Computed values

When a free-standing ZrO2 slab (parent phase: monoclinic P21/c, orientation: (011), cation layers: 8) (HCl coverage of 1 per 38 Å² on each side) is calculated with LDA on r2SCAN+rVV10 geometries (remark: not checked against measurements; sensitive to the arrangement of H), the magnitude of the difference between its faces' vacuum levels is 0.00 eV.

We ran PBEsol (partly with r2SCAN force constants) + T-matrix and Boltzmann transport on Se incorporated on the O sublattice in sapphire (alumina) (charge state 0, orientational average) (remark: the same calculation in r2SCAN missed its lab check) and found that its lattice thermal conductivity at 300 K (1e17 defects/cm³) is 36.4 W/(m K), its lattice thermal conductivity at 300 K (1e18 defects/cm³) is 36.3 W/(m K), its lattice thermal conductivity at 300 K (1e19 defects/cm³) is 34.6 W/(m K), its lattice thermal conductivity at 300 K (1e20 defects/cm³) is 26.0 W/(m K) and its lattice thermal conductivity at 300 K (1e21 defects/cm³) is 12.8 W/(m K).

When a C atom (bonded to 3 H and C) of gaseous 1-ethylcyclopentadiene (EtCpH) (one molecule in free space) is calculated with r2SCAN on r2SCAN+rVV10 geometries, the Bader charge of C (ground state) is 0.01 e and the Bader charge of C (with the core hole, counting its charge) is -1.11 e.

We ran r2SCAN on r2SCAN+rVV10 geometries on a surface N atom (bonded to 5 Zr; level with the surface's top heavy atom; one of 13 alike) of clean ZrN(100) and found that its Bader charge of N (ground state) is -1.91 e and its Bader charge of N (with the core hole, counting its charge) is -1.56 e.

We ran DFT (PBEsol) on the Si vacancy on Mo/Si-terminated A15 Mo3Si(100) (ideal cut, lowest-energy termination) (remark: not checked against measurements) and found that its effective formation energy (against the bulk, stoichiometric crystal at 300 °C) is 2.94 eV.

We ran DFT (r2SCAN) on Ca incorporated on the Si sublattice in β-silicon nitride (P6_3/m, no. 176) and found that its distance from the Ca atom to its nearest neighbour, N (charge 0) is 2.24 Å, its displacement of the Ca atom from the lattice site (charge 0) is 2.25 Å, its distance from the Ca atom to its nearest neighbour, N (charge -1) is 2.26 Å, its displacement of the Ca atom from the lattice site (charge -1) is 2.13 Å, its distance from the Ca atom to its nearest neighbour, N (charge -2) is 2.12 Å and its displacement of the Ca atom from the lattice site (charge -2) is 0.19 Å.

We ran r2SCAN+rVV10 on Be-Ti co-doped wurtzite GaN with 4.17% Be and 4.17% Ti on the cation sites (fully relaxed, single Ga44Be2Ti2N48 SQS) and found that its mean Born effective charge of N (perpendicular to c) is -2.65 e and its mean Born effective charge of N (along c) is -2.79 e.

When [Cu(C5H7O2)(H2O)4]⁺ in aqueous solution (octahedral, doublet, ligand bound by 2 carbonyl O; ligand, in any protonation state: acetylacetonate) is calculated with B3LYP-D4/C-PCM with no outer waters, the bond length from Cu to the ligand's carbonyl O is 1.937 Å, the shortest bond length from Cu to water is 2.058 Å and the longest bond length from Cu to water is 2.419 Å.

When an O atom (of a hydroxyl; neighbours Ga at 1.87 Å (which has 4 O), In at 2.24 Å (6 O); H at 1.019 Å; 1.02 Å from the defect) at interstitial H (charge -1; as a hydroxyl; nearest metals Ga at 2.2 Å, Zn at 2.4 Å, In at 2.7 Å, Ga at 2.8 Å and Zn at 2.9 Å) in InGaZnO4 (amorphous, low density, 5.53 g/cm³) is calculated with DFT (r2SCAN) (remark: such values missed their lab check; a learned potential made the glass; metals trap two of the electrons, and in HSE06 such forms are almost never as stable as charge +1; includes a lasting rearrangement of the glass), the quadrupole coupling C_Q of ¹⁷O is 5.95 MHz and the field-gradient asymmetry η is 0.24.

We ran r2SCAN+rVV10 on Si-for-Al substitution at the (21-30) 180° domain wall of wurtzite-structure AlN (inversion domain boundary (IDB*) stepping via migration of its kinks, kink spacing 2½ cells, -2% biaxial strain normal to the polar axis, q = +1, 81 Å² of wall per defect) and found that its shortest bond of Si (at its best place at the wall) is 1.74 Å, its Bader charge of Si (at its best place at the wall) is 3.18 e, its shortest bond of Si (in its preferred domain) is 1.75 Å and its Bader charge of Si (in its preferred domain) is 3.17 e.

We ran DFT (r2SCAN) on Tc incorporated on the Ga sublattice in hexagonal gallium nitride (total magnetization (μB): 1 for q = +1, 0 for q = 0) and found that its mass-weighted displacement ΔQ between the charge states (+1/0) is 1.04 amu^½ Å and its largest displacement of an atom between the charge states (+1/0) is 0.07 Å.

We ran PBEsol on r2SCAN+rVV10 geometries on oxygen-deficient Al-doped rutile TiO2 (2 Ti-site Al and 1 O vacancy in 16 f.u.) (lowest arrangement found, (100) film at -1% biaxial strain, space group Cm, the ideal rutile cell's axes) (remark: this method missed its lab check; the rutile cell can't hold a distortion that may lower it) and found that its optical permittivity along a is 6.25, its optical permittivity along b is 6.12 and its optical permittivity along c is 7.64.

When the reaction Ru(chd)(CO)3* → Ru(cyclo[CH2CHCHCHCHCH])(CO)3* + H* on Ru(10-15) (chd: 1,3-cyclohexadiene) is calculated with r2SCAN+rVV10//rev-vdW-DF2 (remark: the same calculation in rev-vdW-DF2 missed its lab check; the barrier may be far too high, as the path may not begin at the reactant's lowest pose; it probably has a faster way to split), the activation barrier from the adsorbed reactant is 0.79 eV and the energy of the transition state relative to the gas-phase reactant is -3.94 eV.

When the PF2 adsorbate on the Al/Co-terminated CoAl(110) facet is calculated with rev-vdW-DF2, the shortest bond from adsorbate P to surface Co is 2.11 Å, the shortest bond from adsorbate P to surface Al is 2.71 Å and the F-P bond length within the adsorbate is 1.62 Å.

We ran r2SCAN+rVV10 on Os on Mo's site in free-standing monolayer 2H-MoS2 (remark: not checked against measurements) and found that its formation energy when neutral (from hcp Os and bcc Mo) is 3.44 eV.

We ran PBE0-D3(BJ)/SMD//B3LYP-D4 on the aqueous cleavage of the Si-As bond of SiH2(OH)-AsH2 (a cluster model of arsenic-doped silicon) by OH⁻ (3 further explicit waters, etchant at 1 mol/L, associative path) (remark: this method missed its lab check; in ωB97M-V/SMD it lies below a neighboring minimum, so is no barrier from that side) and found that its Gibbs energy of the second transition state relative to the separated reactants (Si-As breaks, 25 °C) is 4.9 kJ/mol.

When free-standing wz-ZnO(11-20) (bulk space group P6_3mc, thickness of 10 cation layers) (1 × 3 O removed and 1 × 2 N added per 29 Å² of each surface) is calculated with r2SCAN+rVV10 (remark: not checked against measurements), the mean bond length of N bound to 4 cations (inside the film) is 1.91 Å and the mean Bader charge of N bound to 4 cations (inside the film) is -1.43 e.

We ran HSE06 on r2SCAN geometries on an In atom (bonded to 5 O and 1 H; to 6 O without the defect; 2.26 Å from the defect) at an O vacancy holding one H (charge +1; as H on metal; the missing O was bonded to 2 In and 1 Zn; nearest metals Zn at 1.8 Å, In at 2.0 Å, In at 2.3 Å, In at 3.3 Å and Zn at 3.5 Å) in amorphous In-Ga-Zn-O (In:Ga:Zn = 2:1:3) (remark: such values missed their lab check, which had only other elements; a learned potential made the glass) and found that its quadrupole coupling C_Q of ¹¹⁵In is 327 MHz.

We ran CCSD(T)//PBE0-D3(BJ) on the gas-phase reaction WCl5(C2H4) → WCl5 + C2H4 (remark: spin-orbit coupling is treated only roughly) and found that its bond dissociation enthalpy at 298 K is 29.4 kJ/mol.

We ran PBEsol + transition-state theory with r2SCAN vibrations on substitutional Si on the Mo sublattice paired with a single Mo vacancy in pentamolybdenum trisilicide (I4/mcm, no. 140) (remark: the same calculation in r2SCAN missed its lab check on diffusion in compounds) and found that its log10 of the defect's own diffusion coefficient in cm²/s at 300 °C (along c) is -22.6.

When La on Hf's site in monoclinic HfO2 (P21/c) (charge +2, spin 3/2, about C1 symmetry, nucleus: Hf with 7 O at 2.05 to 2.18 Å, 7.05 Å from the atom with the most spin) is calculated with DD-PBE0 on HSE06 geometries (remark: a lower, rearranged state exists; the isotropic part lacks core polarization), the isotropic ¹⁷⁷Hf hyperfine coupling a is -8.27 MHz and the axial ¹⁷⁷Hf hyperfine coupling b (A∥ = a + 2b) is 0.24 MHz.

We ran LAK on r2SCAN geometries on an In atom (bonded to 6 O at 2.13 to 2.27 Å) (the lower in coupling of 2 such) in amorphous In-Ga-Zn oxide (In:Ga:Zn = 5:1:3) (defect-free, quenched sample 2) (remark: such values missed their lab check, which had only other elements; a learned potential made the glass) and found that its quadrupole coupling C_Q of ¹¹⁵In is -152 MHz.

When Co incorporated on the Si sublattice in nickel monosilicide (Pnma, no. 62) is calculated with PBEsol + defect scattering theory (remark: not checked against measurements; the functionals differ widely), the residual resistivity in the dilute limit (averaged over directions) is 18.3 μΩ cm per at.%.

We ran rev-vdW-DF2 on BO adsorbed on Ni-terminated δ-Ni2Si(100) (axes b < a < c) and found that its shortest bond from adsorbate B to surface Ni is 1.89 Å, its shortest bond from adsorbate B to surface Si is 2.53 Å, its shortest bond from adsorbate O to surface Ni is 2.01 Å and its B-O bond length within the adsorbate is 1.26 Å.

When Pca21-phase HfO2 with yttrium on 6.25% of its cation sites, 1.56% of its O sites vacant to compensate and a further 1.56% vacant without compensation (fully relaxed, single Hf30Y2O62 SQS) is calculated with DFT (r2SCAN) (remark: not checked against measurements), the Hill bulk modulus is 210 GPa and the Hill shear modulus is 106 GPa.

We ran CCSD(T)//ωB97X-D3(BJ) on the gas-phase dissociative ionization e⁻ + GaMe(NH2) → GaMe⁺ + NH2 + 2 e⁻ (remark: not checked against measurements) and found that its thermochemical threshold energy at 0 K is 9.99 eV.

We ran harmonic transition-state theory on rev-vdW-DF2 on the reaction AlH(CH3)2F* → AlH(CH3)2* + F* on Al/Rh-terminated RhAl(110) (remark: this method missed its lab check on barriers; a bond is so stretched that an adsorbate may be little more than its pieces) and found that its log10 of the backward rate constant in s⁻¹ (300 °C, per site at unit coverages) is 9.4.

When a neutral O atom on N's site in clean GaN(10-10) under −3.0% biaxial strain (slab model with a 1.24 nm² lateral cell) is calculated with r2SCAN+rVV10 (remark: includes a rearrangement of the surface; the reference has a trapped carrier, so it depends on that one's depth), the mean length of the O atom's bonds to the host (in the second atomic layer) is 1.99 Å.

When substitutional N at the O site in a-InGaZnO with In:Ga:Zn = 2:1:1 (O site originally coordinated by two Ga (1.83, 1.84 Å) and one Zn (2.03 Å), Fermi level at the CBM, referenced to ½N2 and ½O2) is calculated with DD-PBE0 (remark: a learned potential made the glass; not checked against measurements, and a related check on crystals missed; a single hole may be bound too weakly; one site in one model), the formation energy (charge 0) is 4.81 eV.

We ran optB86b-vdW on r2SCAN geometries on vacancy-mediated migration of Mo in Ta4N3 (I4/mmm, no. 139) (ordered-alloy cell, substitutional defect at Ta as a complex with a Ta monovacancy) (remark: not checked against measurements; activation energies built on it missed their lab check) and found that its migration barrier (within the (001) plane) is 4.56 eV, its upper bound on the migration barrier (in all three dimensions) is 5.02 eV and its top of the highest hop in which the guest moves (above the lowest guest-vacancy pair) is 3.17 eV.

When the In-vacancy pair (In_Si–v_Si) in diamond cubic silicon (charge -2, spin 1/2, about C2h symmetry, nucleus: Si with 4 Si at 2.36 to 2.38 Å, 3.94 Å from the atom with the most spin, mean of 4 alike) is calculated with hybrid DFT (HSE06), the net spin on the atom (in its Voronoi cell) is 0.011 electrons, the net s spin on the atom (in its PAW sphere) is 0.001 electrons and the net p spin on the atom (in its PAW sphere) is 0.004 electrons.

When an O atom (neighbours Zn at 1.94 Å (which has 4 O), In at 2.08 Å (6 O), In at 2.17 Å (6 O), In at 2.18 Å (5 O); 2.93 Å from the defect) at an O vacancy holding two H (charge 0; as two H on metals; the missing O was bonded to 4 In; nearest metals In at 2.1 Å, In at 2.1 Å, In at 2.3 Å, In at 2.5 Å and In at 3.5 Å) in amorphous In-Zn-O with In:Zn = 1:1 is calculated with LAK ΔSCF on r2SCAN geometries (remark: not checked against measurements; a learned potential made the glass; includes a lasting rearrangement of the glass), the core-level O 1s binding-energy shift (relative to its element's mean in the defect-free film) is 0.41 eV.